{"compound": "hexagonal La2O3", "space_group": "P-3m1", "system": "N on O's site next to N on O's site, charge +3, at a 4-fold site of O, C2h symmetry, local vibrational mode: the only one, mainly a stretch of N-N", "method": "RPBE at r2SCAN's lattice", "remark": "its lab check passed, but had no case like this", "harmonic wavenumber [1/cm]": 1822}
{"compound": "reaction Al(N(CH3)2)2(acac)* → Al(N(CH3)2)2* + acac* on Al-terminated NiAl(100)", "system": "acac: acetylacetonate", "method": "harmonic transition-state theory on optB88-vdW//rev-vdW-DF2", "remark": "the same calculation in rev-vdW-DF2 missed its lab check on barriers; DFT didn't follow the whole path", "base-10 logarithm of the forward reaction rate constant in s⁻¹ at 200 °C": 1.9, "base-10 logarithm of the forward reaction rate constant in s⁻¹ at 300 °C": 3.9, "base-10 logarithm of the forward reaction rate constant in s⁻¹ at 400 °C": 5.3, "log10 of the site-normalized backward rate constant in s⁻¹ at unit coverages, 300 °C": 3.6, "log10 of the probability of reaction per surface impingement from the gas at 300 °C": 0.0}
{"compound": "unmodified tungsten (110)", "system": "ordered monolayer of the thiol C6HF5S (R-SH → RS* + ½ H2, R = pentafluorophenyl), 3.54 molecules per nm², 2 per cell", "method": "BEEF-vdW on rev-vdW-DF2 geometries", "remark": "this kind of calculation missed its lab check; such changes were mostly too negative; a packing with broken molecules is lower, so the layer may not last", "ΔΦ [eV]": 0.14}
{"compound": "NiSi", "space_group": "Pnma", "system": "P trapped at a vacancy of Si", "method": "r2SCAN+rVV10 on rescaled r2SCAN geometries", "remark": "not checked against measurements; the lowest interstitial has a host atom off its site, which may take a high barrier to reach; in the undisturbed crystal it would dissolve less, bind to vacancies much more strongly and perhaps move faster", "common logarithm of the vacancy content per matrix atom that puts half of the P in P–vacancy complexes at 100 °C": -59.9, "common logarithm of the vacancy content per matrix atom that puts half of the P in P–vacancy complexes at 400 °C": -33.2, "common logarithm of the vacancy content per matrix atom that puts half of the P in P–vacancy complexes at 800 °C": -20.8}
{"compound": "an N vacancy with added H and F near the interface of Si3N4 on the polar faces of GaN", "system": "1.4 Å into the GaN from interface 1, the Ga face, (0001), of GaN against Si3N4", "method": "HISS", "remark": "one site in one model; the same calculation in HSE06 missed its lab check", "E_t − E_v (+3/+1), GaN [eV]": 2.48}
{"compound": "alpha-Al2O3", "space_group": "R-3c", "system": "Ca incorporated on the Al sublattice neighboring C incorporated on the Al sublattice, charge -3, spin 1/2, about C1 symmetry, nucleus: Ca with 6 O at 2.06 to 2.40 Å and 1 C at 2.75 Å, part of the defect, 2.75 Å from the atom with the most spin", "method": "HSE06", "⁴³Ca quadrupolar coupling constant C_Q [MHz]": -5.15, "EFG asymmetry (V_xx − V_yy)/V_zz": 0.31, "net spin within the atom's Voronoi cell [electrons]": 0.001, "d contribution to the site's PAW-sphere spin magnetisation [electrons]": 0.001}
{"compound": "zircon (O4SiZr)", "system": "H interstitial neighboring a vacancy on the O sublattice, charge 0, spin 1/2, about Cs symmetry, nucleus: Si with 4 O at 1.63 Å, 3.62 Å from the atom with the most spin", "method": "HSE06", "remark": "this charge is never the stable one", "net spin within the atom's Voronoi cell [electrons]": 0.007, "atomic s spin population ρ_s (PAW sphere) [electrons]": 0.003, "integrated p spin density inside the atomic PAW sphere [electrons]": 0.001, "d contribution to the site's PAW-sphere spin magnetisation [electrons]": 0.002}
{"compound": "monoclinic O2Zr", "space_group": "P2_1/c", "system": "Ir incorporated on the Zr sublattice, charge +3, spin 2, about C1 symmetry, nucleus: Zr with 7 O at 2.04 to 2.26 Å, 3.23 Å from the atom with the most spin", "method": "PBEsol on HSE06 geometries", "remark": "hardly checked against measurements for such a metal; not a gapped ground state in this method; the isotropic part lacks core polarization", "anisotropic component (A∥ − A_iso)/2 of the ⁹¹Zr hyperfine tensor [MHz]": -0.99}
{"compound": "HfO4Zr", "space_group": "Pc", "system": "Rh incorporated on the Hf sublattice, polar orthorhombic phase, Hf and Zr in alternate (001) planes, charge 0, spin 1/2, about C1 symmetry, nucleus: Zr with 7 O at 2.08 to 2.30 Å, 3.65 Å from the atom with the most spin", "method": "PBEsol on HSE06 geometries", "net spin within the atom's Voronoi cell [electrons]": 0.004}
{"compound": "InF3(01-12)", "system": "ligand transfer F* + SiCl4 → Cl* + SiFCl3, which hands Cl to a top In atom (originally bonded to 6 F; already with 2 Cl in place of as many F), 1.17 nm² cell", "method": "ωB97M-V//r2SCAN+rVV10", "remark": "not checked against measurements", "adsorption energy E_ads prior to reaction, with negative values for exothermic adsorption [eV]": -0.46}
{"compound": "the reaction CH3OH* → CH2OH* + H* on Ru(10-15) precovered with 1.2 dmbd per nm²", "system": "1.69 nm² cell, dmbd: 2,3-dimethylbutadiene", "method": "harmonic transition-state theory on r2SCAN+rVV10//rev-vdW-DF2", "remark": "the same calculation in rev-vdW-DF2 missed its lab check on clean surfaces' barriers; any barrier to entering the layer is left out", "log10 of the reactive sticking probability at 300 °C, assuming no blocking by the layer": 0.0}
{"compound": "near-interface V_P, fully strained (pseudomorphic) In0.5Ga0.5P on GaAs(001)", "system": "0.7 Å into the In0.5Ga0.5P from interface 1, at a site bonded to 3 Ga + 1 In", "method": "TASK", "remark": "one site in one model; a metastable level in HSE06; includes a wider rearrangement of the stack; not converged with the cell's size; the same calculation in HSE06 missed its lab check", "E_t − E_v (-2/-3), GaAs [eV]": 1.24}
{"compound": "a-Ga-Zn-O (cation ratio Ga:Zn = 2:1)", "system": "Zn atom (bonded to 5 O; 3.71 Å from the defect) at an O vacancy (charge 0; the missing O was bonded to 2 Ga and 1 Zn; nearest metals Ga at 1.4 Å, Ga at 1.6 Å, Zn at 2.4 Å, Ga at 3.1 Å and Ga at 3.3 Å)", "method": "LAK on r2SCAN geometries", "remark": "such values missed their lab check; a learned potential made the glass", "electric quadrupole interaction constant C_Q(⁶⁷Zn) [MHz]": 23.2}
{"compound": "perovskite CaTiO3 with 1 Bi for Ca and 1 K for Ca in 8 formula units", "system": "lowest arrangement found, stress-free, space group Pm, pseudocubic axes a ≤ b ≤ c", "method": "LDA", "remark": "not checked against measurements; the perovskite cell's tilts and polarity may come from its cation order; functionals give different space groups; the cell is polar, so this may be a frozen ferroelectric's response; includes local shifts around the defects", "ionic polarization P_ion (nominal charges) [μC/cm2]": 34.5}
{"compound": "α-cristobalite SiO2(101) slab with 4.9 single Si–OH groups per square nanometer of surface", "system": "reaction O-AlMe(OH)* + H2O → O-Al(OH)2* + CH4 (co-reactant's ligand exchange; following O-H* + AlMe3 → O-AlMe2* + CH4 and then O-AlMe2* + H2O → O-AlMe(OH)* + CH4; the grafted Al is bonded to one O and one OH of the surface), 1.63 nm² cell", "method": "RPBE//r2SCAN+rVV10", "remark": "r2SCAN+rVV10 missed its lab check on barriers", "forward barrier from the adsorbed state [eV]": 1.35, "barrier height measured from the separated reactants [eV]": 0.61, "reverse barrier from the adsorbed products [eV]": 1.77}
{"compound": "[La(C2O4)2(H2O)4]⁻ anion in water", "system": "dodecahedral, singlet, ligand bound by 4 carboxyl O; ligand, in any protonation state: oxalate", "method": "B3LYP-D4/C-PCM with no outer waters", "shortest La–O bond distance to the ligand's carboxyl O [Å]": 2.513, "longest La–O(carboxyl) bond length [Å]": 2.539, "min. La–water bond length [Å]": 2.653, "maximum La–O(water) bond length [Å]": 2.688}
{"compound": "surface reaction CH3C(O)2CHC(CH)O(ads) + O(ads) → CH3C(O)2CHC(C)O(ads) + OH(ads) on Rh(100)", "method": "rev-vdW-DF2", "d(C–H) at the transition state for the bond being cleaved [Å]": 1.37, "H-O bond length in the transition state (forming bond) [Å]": 1.30, "modulus of the imaginary harmonic frequency of the transition structure on a rigid slab [1/cm]": 1596, "net Bader charge of the adsorbate at the transition state [e]": -1.94, "ΔZPE‡ (forward) [eV]": -0.11}
{"compound": "freestanding Hf0.5Zr0.5O2 membrane with (101) faces and 6 cation layers, derived from the tetragonal P42/nmc polymorph", "system": "indexed on a 3.6 × 3.6 × 5.2 Å cell, Hf and Zr in alternate planes, with 2 H2O taken up on each face, doped with 1 Ge for Hf per 45 Å² cell, dopants in the second cation layer at the face with the higher vacuum level before doping", "method": "PBEsol on r2SCAN+rVV10 geometries", "remark": "not checked against measurements; sensitive to the arrangement of H", "doping-induced change in the vacuum-level step (face with the higher undoped vacuum level minus face with the lower) [eV]": -0.04}
{"compound": "dimerized Ge(100)-(2×1) slab with one Ge–SH and one Ge–H bond per dimer (all Ge–SH on the same side of the row)", "system": "band of the S-H stretch of weakly hydrogen-bonded SH bonded to Ge (one mode per cell) at the reacting site before the step S-H* + HfCl4 → S-HfCl3* + HCl, 1.3 nm² cell", "method": "PBEsol", "mean internuclear distance r of the bonds taking part in the stretch [Å]": 1.370}
{"compound": "Cl-substituted anatase TiO2(001), with 5.5 O/nm² of the initially bare surface replaced by 2 Cl per O", "system": "1.28 nm² cell", "method": "r2SCAN+rVV10", "remark": "a rebuilt layer, which a real surface needn't reach; from a provisional projection; the starting surface has a lower form", "⟨ICOHP⟩ of Cl–Ti bonds, added Cl bound to 1 Ti [eV]": -4.94, "mean ICOBI per Cl–Ti bond, added Cl with 1 Ti neighbours": 1.05}
{"compound": "InGaZnO4 (amorphous, low density, 5.24 g/cm³)", "system": "Ga atom (bonded to 4 O; 3.61 Å from the defect) at an O vacancy with one H 2.8 Å away (charge -1; as H on metal; the missing O was bonded to 2 Ga and 2 Zn; the metals nearest to the vacant site are Ga at 1.5 Å, Ga at 1.6 Å, Zn at 2.5 Å, Zn at 2.8 Å and Ga at 3.6 Å)", "method": "r2SCAN", "remark": "such values missed their lab check; a learned potential made the glass; metals trap two of the electrons, and in HSE06 such forms are almost never as stable as charge +1", "gallium-71 quadrupolar coupling C_Q [MHz]": -14.3, "electric-field-gradient (EFG) asymmetry η": 0.35}
{"compound": "a-In–Ga–Zn–O with cation ratio In:Ga:Zn = 4:1:1", "system": "Ga atom (bonded to 4 O; 3.14 Å from the defect) at interstitial H (charge -1; as H on metal; nearest metals Ga at 1.6 Å, Zn at 1.8 Å, In at 2.5 Å, Zn at 2.7 Å and Ga at 3.1 Å)", "method": "HSE06 on r2SCAN geometries", "remark": "such values missed their lab check; a learned potential made the glass; usually not the lowest form at this charge; includes a lasting rearrangement of the glass; the sign means little, as η is near 1", "gallium-71 quadrupolar coupling C_Q [MHz]": -12.5}
{"compound": "β-phase Ga2O3(010) surface after hydroxylation, with areal densities of 5.8 nm⁻² for terminal OH and 5.8 nm⁻² for bridging OH", "system": "reaction O-GaEt2* + H2O2 → O-GaEt(OEt)* + H2O (oxidant's insertion; following O-H* + GaEt3 → O-GaEt2* + C2H6; the grafted Ga is bonded to one O and one OH of the surface), 1.37 nm² cell", "method": "transition-state theory on r2SCAN+rVV10", "remark": "not checked against measurements; a higher saddle may lie on the way; a lower path may exist; a structure isn't fully relaxed; the barrier may be largely the molecule's release from another site", "decadic logarithm of the rate per available site in 1/s, from the gas phase over the barrier, at 1 Torr and 300 °C": 1.1, "decadic logarithm of the rate per available site in 1/s, from the gas phase over the barrier, at 1 Torr and 400 °C": 1.2, "log10(k/s⁻¹) from the adsorbed state at 100 °C": -2.4, "log10(k/s⁻¹) from the adsorbed state at 200 °C": 0.9, "log10(k/s⁻¹) from the adsorbed state at 300 °C": 3.1, "log10(k/s⁻¹) from the adsorbed state at 400 °C": 4.6}
{"compound": "single Co adatom on Au-substituted Ta(110) (Au in 1/4 of the top layer)", "method": "RPBE", "remark": "the same calculation in r2SCAN+rVV10 missed its lab check on metal adatoms; the added element's arrangement is assumed", "adsorption energy referenced to the isolated gas-phase atom (negative if bound) [eV]": -3.944}
{"compound": "rutile O2Sn", "system": "Mo incorporated on the Sn sublattice, charge 0, spin 1, about C2h symmetry, nucleus: Sn with 6 O at 2.06 to 2.09 Å, 3.72 Å from the atom with the most spin, mean of 4 alike", "method": "PBEsol on HSE06 geometries", "remark": "not a gapped ground state in this method", "net spin within the atom's Voronoi cell [electrons]": 0.008}
{"compound": "a-In-Zn-O (cation ratio In:Zn = 2:1)", "system": "In atom (bonded to 6 O; 3.53 Å from the defect) at an O vacancy holding one H (charge +1; as H on metal; the missing O was bonded to 3 In and 1 Zn; nearest metals Zn at 2.0 Å, In at 2.1 Å, In at 2.2 Å, In at 2.8 Å and In at 3.5 Å)", "method": "LAK on r2SCAN geometries", "remark": "such values missed their lab check, which had only other elements; a learned potential made the glass", "¹¹⁵In NMR quadrupolar coupling parameter C_Q [MHz]": -110}
{"compound": "wurtzite OZn", "space_group": "P6_3mc", "system": "H interstitial neighboring In incorporated on the Zn sublattice, net spin 1 μB at charge +1 and 0 μB at charge 0, in a metastable form at charge +1", "method": "DD-r2SCAN + one-dimensional multiphonon theory with HSE06 coupling", "remark": "one charge is never the lowest (negative U); the pair isn't bound at some charges; other routes probably dominate; depends on where the coupling is taken; such values missed their lab check badly, and real capture can be far faster", "hole capture cross section by direct multiphonon emission at room temperature for the defect in charge state 0 [cm²]": 2.3e-19}
{"compound": "reaction Co(CH2CHCH2)(CO)3* → Co(CH2CHCH2)(CO)2* + CO* on Co/Si-terminated CoSi(100) precovered with 5.1 CH3 per nm²", "system": "1.56 nm² cell", "method": "harmonic transition-state theory on RPBE//rev-vdW-DF2", "remark": "may be too fast, as any rise to the separated fragments isn't counted; the reactant is unbound in this method, so this means little", "base-10 logarithm of the forward reaction rate constant in s⁻¹ at 200 °C": 8.4, "base-10 logarithm of the forward reaction rate constant in s⁻¹ at 300 °C": 9.2, "base-10 logarithm of the forward reaction rate constant in s⁻¹ at 400 °C": 9.9}
{"compound": "Hf0.5Zr0.5O2 (polar orthorhombic Pca2₁) doped with Ba on 3.12% of the cation sublattice and charge-balanced by vacancies on 1.56% of O sites", "system": "(001) film at +2% biaxial strain, one quasi-random Zr16Hf15BaO63 cell, uniform polarization reversal with oxygen crossing the cation planes, through Pbcm", "method": "r2SCAN+rVV10", "mean anion displacement between the two polarization states, relative to the cations [Å]": 0.713, "path-averaged dynamical charge of the anion [e]": -2.10}
{"compound": "O-terminated TiN(111) (1 ML of O on the sites of the next N layer, with H on one third of the O atoms)", "system": "Si atom (in Cl5Si2; bonded to 3 Cl and Si) of the adsorbed product of the step O-H* + Si2Cl6 → O-Si(SiCl3)Cl2* + HCl (SiCl3 = trichlorosilyl), coverage 1.08 per nm²", "method": "r2SCAN ΔSCF on r2SCAN+rVV10 geometries", "remark": "its lab check passed, but had no case like this; an idealized termination; the product may have lower forms", "E_B(Si 2p3/2) (E_F = 0, calibrated to one experimental line) [eV]": 103.21}
{"compound": "amorphous Ga-Zn oxide (Ga:Zn = 1:5)", "system": "O atom (bonded to 4 Zn; 3.54 Å from the defect) at an O vacancy holding one H (charge -1; as H on metal; the missing O was bonded to 4 Zn; nearest metals Zn at 1.6 Å, Zn at 1.7 Å, Zn at 1.7 Å, Zn at 2.2 Å and Zn at 3.5 Å)", "method": "r2SCAN", "remark": "such values missed their lab check; a learned potential made the glass; metals trap two of the electrons, and in HSE06 such forms are almost never as stable as charge +1", "nuclear quadrupole coupling constant C_Q of ¹⁷O [MHz]": -3.16, "electric-field-gradient (EFG) asymmetry η": 0.53}
{"compound": "a-In-Ga-O (cation ratio In:Ga = 3:1)", "system": "O atom (bonded to 2 In and 1 Ga; 4.00 Å from the defect) at interstitial H (charge +1; as a hydroxyl; nearest metals Ga at 2.2 Å, In at 2.6 Å, In at 2.6 Å, In at 2.7 Å and In at 2.7 Å)", "method": "LAK on r2SCAN geometries", "remark": "such values missed their lab check; a learned potential made the glass", "nuclear quadrupole coupling constant C_Q of ¹⁷O [MHz]": 4.62}